| compound | space group | system | theory | calculated smallest direct gap [eV] | E(ε) − E(0) [meV per atom] | half-trace of the in-plane stress tensor (compression negative) [GPa] |
|---|---|---|---|---|---|---|
| ordered In0.5Ga0.5P0.5As0.5 | R3m | -4.5% equibiaxial strain in (0001) | HSE | 0.796 | 50.57 | -7.880 |